Simulation summary

We ran r2SCAN+rVV10 on AuSn (10-10) [P6₃/mmc] on top of AgInS₂ (110) [I-42d] and found that its smallest cross-interface atomic separation is 2.48 Å and its interfacial dipole is -0.70 eV.